First-principles data

Fe3Co2Si3 (#65)
functional: DFT-r2SCAN
formation energy per atom: -0.32 eV atom⁻¹